m-hafnium oxide, Ti_{Hf}-In_{Hf}, most stable geometry for each charge state; DD-r²SCAN (remark: the pair may not be bound; the supercell may bias an open shell's anisotropy; not checked against measurements); slope of the formation energy with tensile biaxial strain in the (001) plane (charge -3, Fermi level at the valence band top): -191 meV/%; slope of the formation energy with tensile strain under uniaxial stress along [100] (charge -3, Fermi level at the valence band top): -185 meV/%